H-covered Si(001)-2×1 with rebonded SB steps, reaction SiCl2(g) + H* → SiHCl2* (insertion in a surface bond) at a surface Si atom that is rebonded to a step, 4.73 nm² cell; ωB97M-V//r2SCAN+rVV10 (remark: not checked against measurements); surface reaction barrier from the adsorbed reactant, E_act: 0.93 eV; apparent barrier referenced to separated reactants: 0.29 eV; activation energy of the reverse reaction: 2.15 eV; Ea,overall (largest energy increase from any state to a later one): 0.93 eV
hydroxylated α-cristobalite SiO₂(101) with 4.9 single silanols per nm², reaction O-SiMe2(NMe2)* + MeOH → O-SiMe2(OMe)* + HNMe2 (co-reactant's ligand exchange; following O-H* + SiMe2(NMe2)2 → O-SiMe2(NMe2)* + HNMe2; the grafted Si is bonded to one O of the surface), periodic surface cell, 1.63 nm²; r2SCAN+rVV10 (remark: this method missed its lab check on barriers; a higher saddle may lie on the way); surface reaction barrier from the adsorbed reactant, E_act: 1.19 eV; apparent barrier referenced to separated reactants: 0.38 eV